Computed values

| Compound | Case | Functional | Remark | Dissociation energy at 0 K [eV] |
|---|---|---|---|---|
| GaF2I⁺ → F⁺ + GaFI in the gas phase | - | ωB97M-V//ωB97X-D3(BJ) | not checked against measurements | 12.17 |
| anion fragmentation (AlCl(NCO)⁻ → AlCl + NCO⁻, gas phase) | - | ωB97M-V//ωB97X-D3(BJ) | not checked against measurements | 1.91 |
| dissociation of NiO⁻ into Ni and O⁻ in the gas phase | - | ωB97M-V//ωB97X-D3(BJ) | not checked against measurements; unsure, as CCSD(T) disagrees; the double hybrid and the other functionals disagree; a ground state's spin is unsure | 3.55 |
| gas-phase dissociation Mo(cod)(CO)⁺ → Mo(CO) + cod⁺ | cod: 1,5-cyclooctadiene | ωB97M-V//ωB97X-D3(BJ) | not checked against measurements; the double hybrid and the other functionals disagree | 5.49 |